Calculated properties

Calculations on a neutral native tellurium interstitial in Sc7As2Te2 (Imm2) (33-site supercell) with DFT (LDA) (remark: doubtful: the average over energy may be far from the value at the Fermi level itself, and can even change the other way) yield a density of states within about 0.4 eV of the Fermi energy of 0.933 states/eV per atom.
With DFT (PBEsol), we obtain for Sb substituting for Si in Mg2YSi2 (P2/m) (1 in 12) a density of states within about 0.4 eV of the Fermi energy of 0.359 states/eV per atom.
With hybrid DFT (HSE06), we obtain for a silver atom occupying a mercury lattice site (10-fold site) in Ba3Hg10In (C2/m) (site fraction 1/20) a density of states within about 0.4 eV of the Fermi energy of 0.443 states/eV per atom.
Calculations on a neutral missing cobalt atom (next to 10 Co and 2 Rh) in RhCo8 (I4/mmm) (27-site supercell) with GAM yield a density of states within about 0.4 eV of the Fermi energy of 1.075 states/eV per atom, a spin polarization near the Fermi level of -75.22 %, a net magnetic moment of the simulation cell (spin only) of 43.5 μ_B and a maximum spin magnetic moment on a single atom of 1.872 μ_B.
Calculations on elpasolite Rb2KNiF6 with DFT (PBEsol) yield a density of states within about 0.4 eV of the Fermi energy of 0.282 states/eV per atom, a spin polarization near the Fermi level of 96.53 % and a maximum spin magnetic moment on a single atom of 0.789 μ_B.
With GAM, we obtain for ZrTiSe4 (P2/m) a density of states within about 0.4 eV of the Fermi energy of 0.289 states/eV per atom.
Calculations on MgRhCoSi (F-43m) with DFT (LDA) yield a density of states within about 0.4 eV of the Fermi energy of 0.463 states/eV per atom.
With DFT (r2SCAN), we obtain for an antimony atom occupying a selenium lattice site in a sheet of Zr2VSe6 (site fraction 1/24) a density of states within about 0.4 eV of the Fermi energy of 0.314 states/eV per atom, a spin polarization near the Fermi level of 73.84 %, a net magnetic moment of the simulation cell (spin only) of 7 μ_B and a maximum spin magnetic moment on a single atom of 1.697 μ_B.
Calculations on ordered RhGe0.75Si0.25 (Pm) with HISS yield a density of states within about 0.4 eV of the Fermi energy of 0.313 states/eV per atom.
With DFT (r2SCAN), we obtain for a neutral Si-on-C antisite in Ti4GaSiC2 (P-6m2) (32-atom cell) a density of states within about 0.4 eV of the Fermi energy of 0.375 states/eV per atom.
Calculations on LaRh3B (Pm-3m) with DFT (PBEsol) yield a density of states within about 0.4 eV of the Fermi energy of 0.579 states/eV per atom.
With DFT (PBEsol), we obtain for a neutral Hf vacancy in Hf2WTiO8 (C2) (36-atom cell) a density of states within about 0.4 eV of the Fermi energy of 0.261 states/eV per atom, a spin polarization near the Fermi level of 4.44 %, a net magnetic moment of the simulation cell (spin only) of 0.185 μ_B and a maximum spin magnetic moment on a single atom of 0.075 μ_B.
With r2SCAN+SOC, we obtain for a phosphorus atom occupying an arsenic lattice site in YPdAs (P4/nmm) (site fraction 1/8) a density of states within about 0.4 eV of the Fermi energy of 0.106 states/eV per atom.
With DFT (r2SCAN), we obtain for LaPtBN (P4/nmm) a density of states within about 0.4 eV of the Fermi energy of 0.287 states/eV per atom.
With DFT (PBEsol), we obtain for Ni5Pd3Au6Al2 (C2) (remark: doubtful: the average over energy may be far from the value at the Fermi level itself, and can even change the other way) a density of states within about 0.4 eV of the Fermi energy of 0.728 states/eV per atom.
With DFT (PBEsol), we obtain for a neutral missing nickel atom in NbIrNi4 (F-43m) (24-site supercell) a density of states within about 0.4 eV of the Fermi energy of 1.213 states/eV per atom, a spin polarization near the Fermi level of -3.10 % and a maximum spin magnetic moment on a single atom of 0.076 μ_B.
Calculations on WAl12 (Im-3) with TM yield a density of states within about 0.4 eV of the Fermi energy of 0.334 states/eV per atom.
Calculations on a neutral tantalum-on-titanium antisite in Ti2TaMoS8 (Imm2) (24-site supercell) with rVV10 yield a density of states within about 0.4 eV of the Fermi energy of 0.555 states/eV per atom.
Calculations on CrGeO4 (I4_1md) with LAK yield a density of states within about 0.4 eV of the Fermi energy of 0.154 states/eV per atom, a spin polarization near the Fermi level of 96.79 % and a maximum spin magnetic moment on a single atom of 2.227 μ_B.
With r2SCAN+SOC, we obtain for a gallium atom occupying a silicon lattice site in Ba2Pt5Si (I4mm) (site fraction 1/4) a density of states within about 0.4 eV of the Fermi energy of 0.389 states/eV per atom.
Calculations on O substituting for C in V2AlC MAX phase (P63/mmc) (1 in 8) with OFR2 yield a density of states within about 0.4 eV of the Fermi energy of 0.585 states/eV per atom.
With DFT (r2SCAN), we obtain for a neutral Ca vacancy in CaPtGa (P-6m2) (36-atom cell) a density of states within about 0.4 eV of the Fermi energy of 0.513 states/eV per atom.
With vdW-DF-C09, we obtain for TaTiP2 (Pc) a density of states within about 0.4 eV of the Fermi energy of 0.669 states/eV per atom.
With DFT (PBEsol), we obtain for a scandium atom occupying a hafnium lattice site in Hf2Ti2Al3 (Cmmm) (site fraction 1/8) a density of states within about 0.4 eV of the Fermi energy of 0.652 states/eV per atom.